Simulation summary

r2SCAN+rVV10 on rescaled rev-vdW-DF2 geometries predicts that Zr in place of one Si atom 0.6 Å below the Co/Si-terminated CoSi(100) surface (remark: the same calculation in rev-vdW-DF2 missed its lab check on pure metals; the slab may have a lower magnetic state) has an energy of segregation from the corresponding site 4.4 Å deep to this site (negative if favorable) of -1.31 eV.
r2SCAN+rVV10 predicts that the band of the Hf-H stretch of HfH bonded to four O (one mode per cell) at the reacting site after the step O-Hf(OMe)3* → O-HfH(OMe)2* + H2C=O (earlier: Hf(OMe)4 monomer binds at O-H and loses OMe as MeOH) on OH-terminated α-cristobalite SiO₂(101) with 4.9 single Si-OH groups per nm² (1.6 nm² surface cell) (remark: not checked against measurements; the product may have lower forms) has an out-of-plane IR intensity per cell of 190 km/mol.
rev-vdW-DF2//r2SCAN+rVV10 predicts that the reaction Zr* + 4 F* + PMe3(g) → Zr vacancy + ZrF4(PMe3)(g) at a top Zr atom (originally bonded to 6 F; already out on the surface, 6.4 Å from its lattice site) on fluorinated monoclinic ZrO2(-111), with 18.0 F per nm² (in a rebuilt form of the surface, 1.33 nm² cell) (remark: not checked against measurements; the surface has many rebuilt forms, and lower ones may exist; the surface is metastable, as it has a lower form) has a net reaction energy per atom removed of 1.22 eV.
transition-state theory on rev-vdW-DF2//r2SCAN+rVV10 predicts that the etch step (*N)2(*NH)Si(OH) + H2O(g) + H2O(g) → (*N)(*NH)Si(OH)2 + *NH + H2O(g) (H2O breaking the Si-N back bond (to *N), with a second H2O as the proton's relay) on OH/NH-terminated β-Si₃N₄(0001) (6.0 OH/nm², 6.0 NH/nm²) (cell area 1.50 nm²) (remark: r2SCAN+rVV10 missed its lab check on barriers; the surface is metastable, as it has a lower form) has a log₁₀[k(25 °C)/s⁻¹] for reaction from the adsorbed complex of -20.8, a log₁₀[k(250 °C)/s⁻¹] for reaction from the adsorbed complex of -7.1 and a log₁₀[k(600 °C)/s⁻¹] for reaction from the adsorbed complex of 0.2.
rev-vdW-DF2 predicts that the reaction AlH(CH3)2* → Al(CH3)2* + H* on Al-terminated γ-TiAl(110) precovered with 7.3 Br per nm² (supercell area of 1.37 nm²) (remark: the layer has a lower arrangement that the search missed; the barrier may be too high, as the path starts above the reactants' lowest state; the saddle has no imaginary mode on a rigid slab; the surface itself rearranges; may include a further rebuilding of the surface) has an aluminum-hydrogen distance in the activated complex (bond being broken) of 2.06 Å, a q_ads(TS), net Bader charge of 0.05 e and a zero-point energy contribution to the forward activation barrier of -0.08 eV.
DD-PBE0 on HSE06 geometries gives the Sn_Ga-Vac_Ga associate in GaAs (gallium arsenide) (charge 0, spin 1, about Cs symmetry, nucleus: Ga with 4 As at 2.44 to 2.47 Å, 4.58 Å from the atom with the most spin, mean of 2 alike) (remark: probably depends on the cell's size; the isotropic part lacks core polarization) a ⁶⁹Ga isotropic hyperfine coupling of -14.0 MHz and a dipolar hyperfine coupling T(⁶⁹Ga) (A∥ = A_iso + 2T) of 1.10 MHz.
PBEsol on r2SCAN geometries predicts that vacancy-assisted Pd migration in intermetallic ScAl (Pm3̄m) (Sc-site substitutional–vacancy pair, vacancy also on the Sc site) (remark: the same calculation in r2SCAN missed its lab check; the whole cell distorts, so it may depend on the cell's size; may not be converged with the cell's size; an upper bound) has a diffusion activation energy at constant vacancy concentration of 1.53 eV.
harmonic transition-state theory on rev-vdW-DF2 predicts that AlClI* dissociating to AlI* + Cl* on Al/Cu-terminated θ-CuAl₂(101) (remark: this method missed its lab check on barriers; the surface itself rearranges) has a lg(k_fwd/s⁻¹) at 200 °C of 8.6, a lg(k_fwd/s⁻¹) at 300 °C of 9.2, a lg(k_fwd/s⁻¹) at 400 °C of 9.7 and a common logarithm of the rate constant of the back reaction in s⁻¹ per site, at 300 °C and unit coverages of 9.2.
r2SCAN ΔSCF on r2SCAN+rVV10 geometries predicts that a surface Hf atom (bonded to 6 O, and to N of the adsorbate; 1.8 Å below the adsorbate-free surface's top heavy atom) beside intact adsorbed MeNH2 on hydroxylated monoclinic HfO₂ (1̄11) facet with 2.3 terminal OH and 2.3 μ-OH groups per nm² (adsorbed at an areal density of 0.76/nm²) (remark: its lab check passed, but had no case like this; its calibration, in a metal, may not carry over; less sure for a transition metal in a compound) has a BE(Hf 4f7/2) relative to E_vac of the surface prior to adsorption (single-line experimental calibration) of 21.41 eV.
r²SCAN gives an O atom (bonded to 3 Ga; 3.36 Å from the defect) at interstitial H (charge -1; as a hydroxyl; nearest metals Ga at 2.3 Å, Ga at 2.6 Å, Ga at 2.7 Å, Zn at 3.0 Å and Ga at 3.2 Å) in amorphous GaZnO_x (Ga/Zn = 5/1) (remark: not checked against measurements; a learned potential made the glass; metals trap two of the electrons; includes a lasting rearrangement of the glass; without the cell's charged background, about 0.2 eV higher per unit of positive charge; with the core hole its sign may differ) an initial-state O 1s core-level shift (CLS) from the mean O binding energy in the defect-free film of -0.40 eV and a change in the atom's initial-state O 1s binding energy on introducing the defect of -0.39 eV.
HSE06 + one-dimensional multiphonon theory predicts that Ir on Si's site in zinc-blende SiGe (F-43m) (an ordered alloy, net spin 1 μB at charge 0 and 0 μB at charge -1) (remark: the same atoms are lower as another defect; the spin is unsure; from an extrapolated curve; depends on where the coupling is taken; such values missed their lab check badly, and real capture can be far faster) has a direct nonradiative multiphonon electron capture cross section at T = 300 K, initial charge state 0 of 5e-15 cm², a direct nonradiative multiphonon electron capture cross section at T = 150 K, initial charge state 0 of 5.5e-15 cm², a direct nonradiative multiphonon electron capture cross section at T = 450 K, initial charge state 0 of 4.1e-15 cm², a direct multiphonon rate coefficient for electron capture at T = 300 K into the defect with initial charge q = 0 of 1e-07 cm³/s and an Ea of the electron capture cross section around 300 K, defect initially in charge state 0 of -0.01 eV.
r²SCAN predicts that an O atom (bonded to 4 In; 3.86 Å from the defect) at interstitial H (charge -1; as H on metal; nearest metals In at 1.8 Å, Ga at 1.9 Å, Ga at 2.3 Å, In at 2.6 Å and Ga at 3.7 Å) in a-In–Ga–Zn–O with cation ratio In:Ga:Zn = 3:2:1 (remark: not checked against measurements; a learned potential made the glass; usually not the lowest form at this charge; includes a lasting rearrangement of the glass; without the cell's charged background, about 0.2 eV higher per unit of positive charge; with the core hole its sign may differ) has an initial-state O 1s core-level shift (CLS) from the mean O binding energy in the defect-free film of 0.04 eV and a change in the atom's initial-state O 1s binding energy on introducing the defect of -0.03 eV.
HSE06 predicts that the Mg_Al-Zn_Al associate in α-Al₂O₃ (R3̄c) (charge +1, spin 3/2, about C1 symmetry, nucleus: O with 3 Al at 1.84 to 1.96 Å and 1 Zn at 1.93 Å, 6.58 Å from the atom with the most spin) has a net p-electron spin within the atom's projector augmented-wave sphere of 0.154 electrons.
r²SCAN gives one C atom replacing Si in the vicinity of the SiO₂/4H-SiC(11̄00) interface (2.7 Å into the amorphous SiO2 from interface 1, at a site bonded to 4 O, Fermi level at the VBM of 4H-SiC, against graphite and Si) (remark: one site in one model; not checked against measurements) a formation energy (q = 0) of 7.25 eV and a formation energy (q = -2) of 13.01 eV.
r²SCAN gives vacancy-assisted Zr migration in intermetallic AuAl₂ (Fm3̄m) (Al-site substitutional–vacancy pair, vacancy also on the Al site) a net Bader charge of the Zr atom in the transition state of 1.50 e, a Zr magnetic moment at the saddle point of 0 μB, a V_rel (saddle point) of 5.3 Å^3, a closest Zr-Al contact in the saddle-point configuration of 2.78 Å and a closest Zr-Au contact in the saddle-point configuration of 2.83 Å.
r²SCAN gives non-polar orthorhombic (Pbcn) HfO2 with Al on 6.25% of the cation sites and Nb on 6.25% of the cation sites (clamped to the polar phase's (001) plane at -2% biaxial strain, in its own lowest orientation, one quasi-random Hf28Al2Nb2O64 cell) (remark: not checked against measurements) a ΔE relative to the polar Pca2_1 film of -44.3 meV per formula unit.
harmonic transition-state theory on optB88-vdW//rev-vdW-DF2 gives the dissociation of adsorbed H₂O into OH* and H* on Ru(0001) bearing 1.3 1,5-cyclooctadiene per nm² (1.59 nm² cell, cod: 1,5-cyclooctadiene) (remark: the same calculation in rev-vdW-DF2 missed its lab check on clean surfaces' barriers) a lg(k_fwd/s⁻¹) at 200 °C of 6.5, a lg(k_fwd/s⁻¹) at 300 °C of 7.6, a lg(k_fwd/s⁻¹) at 400 °C of 8.3 and a common logarithm of the rate constant of the back reaction in s⁻¹ per site, at 300 °C and unit coverages of 3.4.
r²SCAN gives an In atom (bonded to 6 O; 3.71 Å from the defect) at interstitial H (charge -1; as a hydroxyl; nearest metals Zn at 2.2 Å, In at 2.4 Å, Zn at 2.4 Å, Zn at 2.7 Å and Zn at 3.0 Å) in a-In–Ga–Zn–O with cation ratio In:Ga:Zn = 1:1:2 (remark: such values missed their lab check, which had only other elements; a learned potential made the glass; it may ionize in a larger cell; metals trap two of the electrons, and in HSE06 such forms are almost never as stable as charge +1) a nuclear quadrupole interaction constant C_Q(¹¹⁵In) of 128 MHz and an electric field gradient asymmetry parameter of 0.71.
PBEsol ΔSCF on HSE06 geometries gives an O atom (bonded to 1 Si at 1.59 Å and 1 Hf at 1.97 Å with an angle of 129°; 3.0 Å from the defect's centre; 0.3 Å into the amorphous SiO2 from the SiO2/HfO2 interface nearest the channel's upper face) at an O vacancy (charge 0; 0.9 Å into the amorphous HfO2 from the SiO2/HfO2 interface nearest the channel's upper face) in a stack of Si(110)/SiO₂/HfO₂ stack (remark: atoms' shifts narrowly missed their lab check; one small model of the interface) a ΔBE (O 1s, same atom, with defect minus without) of -0.01 eV, an O 1s chemical shift due to initial-state effects, relative to the same atom in the defect-free system of 0.08 eV and a final-state component of the O 1s CLS vs. the same atom in the defect-free cell of -0.09 eV.
HSE06 predicts that the N_O-Ti_Mg associate in MgO (magnesium oxide) (charge -1, spin 1, about C2 symmetry, nucleus: N with 5 Mg at 2.05 to 2.07 Å and 1 Ti at 2.08 Å, part of the defect, 2.08 Å from the atom with the most spin) has a ¹⁴N Fermi contact hyperfine constant of -1.76 MHz, a ¹⁴N anisotropic hyperfine constant b (A∥ = a + 2b) of 0.88 MHz, a ¹⁴N NQCC of 0.56 MHz, an asymmetry parameter η of 0.02, a Voronoi spin population of the atom of 0.030 electrons and an integrated s spin density inside the atomic PAW sphere of -0.001 electrons.
binary-encounter-Bethe (BEB) theory on Hartree-Fock orbitals with an ωB97M-V threshold predicts that gaseous Mo(CO)5(py) (name: pentacarbonyl(pyridine)molybdenum) (remark: not checked against measurements; its ionization threshold is unsure) has a total electron-impact ionization cross section at 8 eV of 0.185 Å², a total electron-impact ionization cross section at 10 eV of 1.32 Å², a total electron-impact ionization cross section at 12 eV of 2.61 Å², a total electron-impact ionization cross section at 15 eV of 4.64 Å², a total electron-impact ionization cross section at 20 eV of 9.26 Å² and a total electron-impact ionization cross section at 30 eV of 18.3 Å².
r²SCAN gives Zn on Ta's site in amorphous Ta50N32O18 (mean over sites) (remark: not checked against measurements; a learned potential made the glass) a substitution energy relative to bulk Zn and bulk Ta of 1.04 eV.
DD-PBE0 on HSE06 geometries gives Bi_Ga in beta-Ga₂O₃ (C2/m) (charge +1, spin 1/2, on the Ga site with 6 O at a mean 2.00 Å, about Cs symmetry, nucleus: Bi with 6 O at 2.14 to 2.25 Å, part of the defect and with the most spin) a Voronoi spin population of the atom of 0.217 electrons.
HSE06 ΔSCF predicts that an O atom (bonded to 3 Al at 1.70 to 1.93 Å; 5.0 Å from the defect's centre; 5.2 Å into the amorphous Al2O3 from the interface) at an O vacancy (charge 0; 0.8 Å into the amorphous Al2O3 from the interface) in a stack of cation-terminated In₀.₅Ga₀.₅As(001)/Al₂O₃ heterostructure (remark: atoms' shifts narrowly missed their lab check; one small model of the interface; the alloy is an ordered stand-in; atoms move off their sites) has a ΔBE (O 1s, same atom, with defect minus without) of -0.10 eV.